Simulation summary

DFT (r2SCAN) predicts that Zr5TaRh6 in C2/m has an average Bader charge of Zr of 1.63 e, an average Bader charge of Ta of 1.38 e and an average Bader charge of Rh of -1.59 e.
DFT (r2SCAN) gives Ca3Al2Ge3 in Pnma a formation enthalpy of -0.63 eV atom⁻¹.